| compound | space group | case | theory | remark | result |
|---|---|---|---|---|---|
| Nb + Sn system (two neutral atoms in free space) | - | lowest-energy state found, μ > 0 for Sn(δ+) polarity | scalar-relativistic r2SCAN | - | dipole moment (0.8 Å apart) -3.96 D; dipole moment (0.9 Å apart) -4.28 D; dipole moment (1 Å apart) -4.56 D; dipole moment (1.1 Å apart) -6.01 D; dipole moment (1.2 Å apart) -5.43 D; dipole moment (1.3 Å apart) -2.27 D |
| bare (111)-oriented iridium surface | - | surface Ir atom (bonded to H and 9 Ir, and to C of the adsorbate; 0.2 Å above the adsorbate-free surface's top heavy atom) beside the adsorbed product of the step Me* → CH2* + H* (earlier: Me is adsorbed alone), at a coverage of 0.98/nm² | r2SCAN+rVV10 | the product may have lower forms | bond length Ir-H 1.74 Å; shortest bond length Ir-Ir 2.67 Å; longest bond length Ir-Ir 2.83 Å; bond length Ir-C (to the adsorbate) 2.08 Å |
| clean (100)-oriented TiN surface | - | reaction MoO2Cl2 → MoO2Cl* + Cl* at a full inhibitor layer of bis(dimethylamino)dimethylsilane (bound by SiMe2(NMe2)2 → SiC4H12N* + C2H6N*; 1.1 per nm²), less one molecule per cell,, 1.78 nm² slab cell, gas phase at 10 Pa | transition-state theory on rev-vdW-DF2//r2SCAN+rVV10 | not checked against measurements; its electronic state is in doubt; with estimated vibrations | Arrhenius activation energy of the reaction from the adsorbed state (400 °C) 0.89 eV; log10 of the rate constant of the reaction from the adsorbed state in s⁻¹ (400 °C) 6.6; log10 of the reverse rate constant in s⁻¹ (400 °C) 10.4; log10 of the forward rate per site in s⁻¹, ignoring the reverse reaction (400 °C) 4.2 |
| SiClN(CH₃)₂ dissociation into N(CH₃)₂ and SiCl on the Si-terminated (011) surface of IrSi (lattice axes b < a < c) | - | - | r2SCAN+rVV10//rev-vdW-DF2 | not checked against measurements | reaction energy (each species adsorbed separately) 0.78 eV |
| wurtzite AlN with Zn on 4.17% of the cation sites and Ti on 4.17% of the cation sites | - | stress-free, one quasi-random Al44Zn2Ti2N48 cell, uniform polarization reversal through the layered hexagonal structure | r2SCAN+rVV10 | this method missed its lab check; real films switch at far lower fields | intrinsic coercive field from the path's steepest slope (forward) 28.5 MV/cm; intrinsic coercive field from the path's steepest slope (backward) 28.2 MV/cm |
| NiSi2 | Fm-3m | N on Si's site | GGA-PBEsol | not checked against measurements | isotropic principal value of the elastic dipole (positive if it expands the crystal) -8.0 eV |
| Ga₂O₃ (amorphous) | - | Ga atom (bonded to 4 O; 2.70 Å from the defect) at interstitial H (charge -1; as a hydroxyl; nearest metals Ga at 2.4 Å, Ga at 2.7 Å, Ga at 2.8 Å, Ga at 2.9 Å and Ga at 3.1 Å) | LAK on r2SCAN geometries | such values missed their lab check; a learned potential made the glass; metals trap two of the electrons, and in HSE06 such forms are almost never as stable as charge +1; the sign means little, as η is near 1 | quadrupole coupling C_Q of ⁷¹Ga -29.0 MHz |
| organosilica glass (SiCOH) with Si:CH3 = 3:2 (model composition Si₂₇C₁₈O₄₅H₅₄) | - | one N2 molecule, static geometry at the minimum-energy site of one simulation cell, centre 2.72 Å from the closest atom of the guest-free glass, closest contact N···H = 2.64 Å | r2SCAN+rVV10 | the glass is a bond-switching model | harmonic wavenumber of the guest with the glass held still (highest mode) 2490 cm-1; harmonic wavenumber of the guest with the glass held still (2nd highest mode) 130 cm-1; harmonic wavenumber of the guest with the glass held still (3rd highest mode) 110 cm-1; harmonic wavenumber of the guest with the glass held still (4th highest mode) 100 cm-1; harmonic wavenumber of the guest with the glass held still (5th highest mode) 80 cm-1; harmonic wavenumber of the guest with the glass held still (6th highest mode) 70 cm-1 |
| methylated a-SiO₂ representing SiOCH, with surface densities of 2.8 nm⁻² for Si-CH₃ and 1.4 nm⁻² for OH | - | reaction [C4H9O3P]H* + Ru(EtCp)(dmpd) → [C4H9O3P]Ru(EtCp)* + Hdmpd (Ru(EtCp)(dmpd) = (2,4-dimethylpentadienyl)(ethylcyclopentadienyl)ruthenium) at a full inhibitor layer of butylphosphonic acid (bound by BuPO3H2 + OH* → PC4H10O3* + H2O; 0.7 per nm²), 1.45 nm² slab cell, gas phase at 10 Pa | transition-state theory on optB88-vdW//r2SCAN+rVV10 | not checked against measurements; from a constrained structure, not a true saddle; one patch of a glass that a learned potential made; the slab may have a lower form; the top may be a constrained point on the way into the layer; with estimated vibrations | log10 of the net rate per site in s⁻¹, ignoring competing reactions (150 °C) -8.8; log10 of the net rate per site in s⁻¹, ignoring competing reactions (250 °C) -7.4; log10 of the net rate per site in s⁻¹, ignoring competing reactions (350 °C) -6.4 |
| HI* → H* + I* on O-precovered Mo(110) (10.7 O/nm²) | - | 1.12 nm² surface supercell | RPBE//rev-vdW-DF2 | the layer rearranges into a lower form than its reference; the layer has a lower arrangement that the search missed; the saddle is mainly another motion than the bond's breaking | reverse activation barrier from the separately adsorbed products 1.96 eV |
| acetic acid-induced Si–O scission in Si(OSiH₃)₃-OH (a cluster mimicking SiO₂) in aqueous medium | - | 3 added explicit waters, c(etchant) = 1 mol/L, along the associative path | ωB97M-V/SMD//B3LYP-D4 | this method missed its lab check | Gibbs energy barrier at 25 °C (largest rise from the reactants or any minimum reached first) 64.5 kJ/mol; log10 of the Eyring rate per bond in s⁻¹ (25 °C, 1 mol/L of etchant) 1.5; log10 of the second-order Eyring rate constant per bond in L mol⁻¹ s⁻¹ (25 °C, dilute limit) 1.5 |
| amorphous HfO₂ surface bearing 6.7 OH groups per nm² | - | reaction O-H* + RuCpEt(CO)2 → O-Ru(C5H5)(CO)2* + C2H6 (RuCpEt(CO)2 = dicarbonyl(cyclopentadienyl)(ethyl)ruthenium), 1.19 nm² slab cell, gas phase at 10 Pa | transition-state theory on HSE06-D3(BJ)//r2SCAN+rVV10 | r2SCAN+rVV10 missed its lab check on sticking probabilities; one patch of a glass that a learned potential made; with estimated vibrations | log10 of the net rate per site in s⁻¹, ignoring competing reactions (150 °C) -9.0; log10 of the net rate per site in s⁻¹, ignoring competing reactions (250 °C) -7.5; log10 of the net rate per site in s⁻¹, ignoring competing reactions (350 °C) -6.6; log10 of the net rate per site in s⁻¹, ignoring competing reactions (450 °C) -5.9 |